We ran DFT-r2SCAN on an O atom (bonded to 2 Ga and 1 Zn; 3.74 Å from the defect) at interstitial H (charge +1; as a hydroxyl; nearest metals Zn at 2.3 Å, Ga at 2.4 Å, Zn at 2.8 Å, In at 3.0 Å and Ga at 3.1 Å) in amorphous InGaZnO₄ (a-InGaZnO₄) (remark: not checked against measurements; a learned potential made the glass; the structure isn't a minimum in HSE06; includes a lasting rearrangement of the glass; without the cell's charged background, about 0.2 eV higher per unit of positive charge; with the core hole its sign may differ) and found that its initial-state O 1s core-level shift (CLS) from the mean O binding energy in the defect-free film is 0.50 eV and its O 1s BE shift (initial state only, same atom, defective minus pristine) is 0.04 eV.